Computed values

Calculations on neutral antisite nickel on the copper sublattice in tetragonal Pd6NiCu (P4/mmm) (32-atom supercell) with PBEsol+DMFT yield a largest persistent d-electron local moment in the paramagnet of 0.840 Bohr magnetons and an instantaneous d-shell moment (maximum over sites) of 1.051 Bohr magnetons.
Calculations on rhombohedral Hf2CN (R3m) with MS0 yield a density of states within about 0.4 eV of the Fermi energy of 0.311 states/eV per atom.
Calculations on hexagonal Zr3PdAu2Zn3 (P-62m) with optB88-vdW (remark: doubtful: it includes the strain energy of another functional's geometry) yield an E_f of -0.52 eV per atom.
Calculations on orthorhombic Hf3TiNi2Si4 (Amm2) with PBEsol yield an average volume per atom of 14.9 A^3/atom.